1. Ni₅Pt₃ in #65: r2SCAN nearest neighbours (Ni–Pt) 2.53 Å
2. AgCoPdO4 in Imma: r2SCAN+U nearest neighbours (Co–O) 1.92 Å, nearest neighbours (Pd–O) 2.04 Å, nearest neighbours (Ag–O) 2.15 Å